DFT results

| Compound | Symmetry | experiment | Theory | Theoretical band gap [eV] |
|---|---|---|---|---|
| O$_2$Sn | #10 | O2Sn (phase not stated): band gap = 3.6 eV (macroscopic bulk) | hybrid DFT (HSE06) | 1.44 |